{"compound": "monolayer of SnSe isostructural with SnS", "system": "zigzag strain: +4%, armchair axis: fixed, ions relaxed, initial structure: polar", "method": "GGA-PBEsol", "remark": "not checked against measurements; the polar form is unstable; another form is lower than the polar one", "armchair lattice parameter aac [Å]": 4.236, "lattice constant along the zigzag direction [Å]": 4.407, "thickness t between the top and bottom planes of atoms [Å]": 2.68, "armchair-axis polar displacement δ of the metal atoms [Å]": 0.133, "in-plane polarization P_2D [pC/m]": 112, "mean effective charge of a metal cation over its polar off-centre shift [e]": 4.9}
{"compound": "monolayer SnS in the SnS-type structure", "system": "polar input structure, geometry optimized", "method": "DFT-LDA", "remark": "not checked against measurements", "armchair lattice parameter aac [Å]": 4.028, "lattice constant along the zigzag direction [Å]": 4.001, "thickness t between the top and bottom planes of atoms [Å]": 2.88, "armchair-axis polar displacement δ of the metal atoms [Å]": 0.115, "in-plane polarization P_2D [pC/m]": 113, "mean effective charge of a metal cation over its polar off-centre shift [e]": 5.0}